Calculated properties

compound; space group; case; theory; remark; result
Pb1 S1 Sn1 Te1; P2_1/m, #11; (010) slab, film thickness 6.5 Å; LAK; -; valence band maximum below the vacuum level 4.49 eV
Mo2 Se2 Te4 V1; P3m1, #156; antimony substituting for selenium (site 1 of 2), substitution level 1/8; r²SCAN; doubtful: it includes the strain energy of another functional's geometry; substitution energy E_sub 1.59 eV
Cr1 H6 K2 Na1; Fm-3m, #225; (110) slab, film thickness 5.7 Å; MACE-MPA-0+D3(BJ) (machine-learned potential); -; E_surf 0.68 J/m2
Si5 Sn1; Cmc2_1, #36; neutral tin vacancy defect, 36-site supercell; LDA; -; density of electronic states g(E) within roughly 0.4 eV on either side of the Fermi level 0.173 states/eV per atom
H1 I1 O1 Pb1; -; phosphorus substituting for oxygen in a sheet, doped with 16.7% phosphorus; r²SCAN; doubtful; "total magnetic moment per cell 0.500 Bohr magnetons; largest single-site spin moment (m_max) 0.061 Bohr magnetons"
magnesium boronitride (Mg3BN3); P6_3/mmc, #194; selenium substituting for boron, doped with 25% selenium; WC; doubtful; "total magnetic moment per cell 0.102 Bohr magnetons; largest single-site spin moment (m_max) 0.037 Bohr magnetons"
Au5Sn; R32; (10-10) surface, 4.4 Å film; r²SCAN; doubtful: it includes the strain energy of another functional's geometry; E_surf 0.79 J/m2
Br1 H1 K2 O1; P2_1/m, #11; (100) slab, film thickness 6.3 Å; HISS+SOC; doubtful: it includes the strain energy of another functional's geometry; E_surf 0.20 J/m2
Au2 Nb1; P6/mmm, #191; scandium substituting for niobium, substitution level 1/9; PBEsol; -; density of electronic states g(E) within roughly 0.4 eV on either side of the Fermi level 0.330 states/eV per atom
InGaS2; I4/mcm; neutral Ga vacancy, 32-atom cell; r²SCAN; -; "mean radial shift ⟨Δr⟩ of the defect's first neighbours (negative if inward) 0.182 angstrom; largest displacement of a host atom 0.231 angstrom"
Fe2 Ni4 Pd1 Pt1; P4/mmm, #123; -; PBEsol+DMFT; -; "largest long-lived d-shell local moment in the paramagnetic state 2.766 Bohr magnetons; maximum short-time (τ = 0) d-shell moment 2.916 Bohr magnetons"
LaVNiP2; I-4m2; neutral Ni-on-V antisite, 25-atom cell, from the pure elements; MACE-MPA-0 (machine-learned potential); -; defect formation enthalpy ΔH_f -0.04 eV
Cs1 Cu1 S1; Cmcm, #63; -; PET-OMat-S (machine-learned potential); -; volume per atom 34.5 Å³ per atom
C1 N1 Nb2; P6_3/mmc, #194; (11-20) slab, film thickness 4.7 Å; PBEsol; -; E_surf 2.82 J/m2
Eu1 In4; -; (110)-oriented film, thickness of about 9 Å, with substitution of the outermost In by Sn; HSE06; -; magnetization M 1.42 Bohr magnetons per atom
Hf2ZrNi; P4/mmm; (110) surface, 11.2 Å film; PBEsol; -; density of electronic states g(E) within roughly 0.2 eV on either side of the Fermi level 0.937 states/eV per atom